ωB97M-V//ωB97X-D3(BJ) gives gaseous FeF (name: iron monofluoride) (remark: not checked against measurements; a ground state's spin is unsure) a vertical ionization energy of 8.17 eV, an AIE of 8.07 eV, an EA_vert of 1.50 eV and an electron affinity E(optimized neutral) − E(optimized anion) of 1.54 eV.

PBE0-D3(BJ)//ωB97X-D3(BJ) gives gaseous Se(SiMe3)Cl (name: chloro(trimethylsilyl)selenium) (remark: not checked against measurements) a vertical ionization energy of 8.51 eV, an AIE of 8.24 eV, an EA_vert of 0.41 eV, an electron affinity E(optimized neutral) − E(optimized anion) of 1.77 eV and an anion vertical detachment energy of 3.22 eV.

r2SCAN-D4//ωB97X-D3(BJ) predicts that gaseous PbCl3 (name: lead trichloride) (remark: not checked against measurements) has a vertical ionization energy of 10.01 eV, an AIE of 9.39 eV, an EA_vert of 4.02 eV, an electron affinity E(optimized neutral) − E(optimized anion) of 4.64 eV and an anion vertical detachment energy of 4.84 eV.

CCSD(T)//ωB97X-D3(BJ) predicts that gaseous SiH2F2 (name: difluorosilane) has a vertical ionization energy of 13.09 eV and an AIE of 12.12 eV.

PBE0-D3(BJ)//ωB97X-D3(BJ) predicts that gaseous SnEtCl3 (name: trichloro(ethyl)tin) (remark: not checked against measurements) has a vertical ionization energy of 10.43 eV, an AIE of 9.70 eV, an EA_vert of 0.37 eV, an electron affinity E(optimized neutral) − E(optimized anion) of 1.79 eV and an anion vertical detachment energy of 3.11 eV.

r2SCAN-D4//ωB97X-D3(BJ) gives gaseous SiCl(OH) (name: chloro(hydroxo)silicon) (remark: not checked against measurements) a vertical ionization energy of 9.83 eV, an AIE of 9.13 eV, an EA_vert of 0.32 eV, an electron affinity E(optimized neutral) − E(optimized anion) of 0.59 eV and an anion vertical detachment energy of 0.83 eV.

r2SCAN-D4//ωB97X-D3(BJ) gives gaseous Cu(acac)(CO) (name: (acetylacetonato)(carbonyl)copper) (remark: not checked against measurements; an electronic state is unsure) a vertical ionization energy of 8.00 eV.

B2GP-PLYP-D3(BJ)//ωB97X-D3(BJ) predicts that gaseous OtBu (name: tert-butoxyl radical) (remark: not checked against measurements) has a vertical ionization energy of 9.84 eV, an AIE (cation rearranges) of 5.81 eV, an EA_vert of 1.60 eV and an anion vertical detachment energy of 1.99 eV.

r2SCAN-D4//ωB97X-D3(BJ) predicts that gaseous Al(hfac) (name: (hexafluoroacetylacetonato)aluminium) (remark: not checked against measurements) has a vertical ionization energy of 8.10 eV, an AIE of 7.51 eV, an EA_vert of 1.78 eV, an electron affinity E(optimized neutral) − E(optimized anion) of 2.42 eV and an anion vertical detachment energy of 2.79 eV.

B2GP-PLYP-D3(BJ)//ωB97X-D3(BJ) gives gaseous BrNO (name: nitrosyl bromide) (remark: not checked against measurements) a vertical ionization energy of 10.56 eV, an AIE of 9.87 eV, an EA_vert of 1.36 eV and an adiabatic electron affinity EA_ad (anion fragments into a weakly bound complex) of 2.33 eV.

ωB97M-V//ωB97X-D3(BJ) predicts that gaseous GeMe2F (name: fluorodimethylgermanium) (remark: not checked against measurements) has a vertical ionization energy of 8.13 eV, an AIE of 6.99 eV, an EA_vert of 1.02 eV, an electron affinity E(optimized neutral) − E(optimized anion) of 1.77 eV and an anion vertical detachment energy of 2.25 eV.

PBE0-D3(BJ)//ωB97X-D3(BJ) gives gaseous AlOBr (name: bromooxoaluminium) (remark: not checked against measurements) a vertical ionization energy of 9.92 eV, an AIE of 9.65 eV, an EA_vert of 1.08 eV, an electron affinity E(optimized neutral) − E(optimized anion) of 1.85 eV and an anion vertical detachment energy of 2.68 eV.

CCSD(T)//ωB97X-D3(BJ) predicts that gaseous AsH2(NEt2) (name: (diethylamino)arsine) (remark: not checked against measurements) has a vertical ionization energy of 8.31 eV.

B2GP-PLYP-D3(BJ)//ωB97X-D3(BJ) gives gaseous TaO(NH2)2 (name: diamidooxotantalum) (remark: not checked against measurements) a vertical ionization energy of 7.48 eV, an AIE of 7.00 eV, an EA_vert of 0.74 eV, an electron affinity E(optimized neutral) − E(optimized anion) of 0.82 eV and an anion vertical detachment energy of 0.83 eV.

ωB97M-V//ωB97X-D3(BJ) gives gaseous AlCl (name: aluminium monochloride) a vertical ionization energy of 9.37 eV and an AIE of 9.29 eV.

r2SCAN-D4//ωB97X-D3(BJ) gives gaseous GaMe2(SMe) (name: (methanethiolato)dimethylgallium) (remark: not checked against measurements) a vertical ionization energy of 8.72 eV, an AIE of 8.26 eV, an electron affinity E(optimized neutral) − E(optimized anion) of 0.23 eV and an anion vertical detachment energy of 1.13 eV.